compound, space group, theory, remark, energy relative to the composition-weighted average of KNaIn2I4 and KNaIn2Br4 in their P2/m forms [meV per atom]
Br2I2In2KNa, #10, LDA, doubtful: the cell and its end members may not have kept one structure, 11.92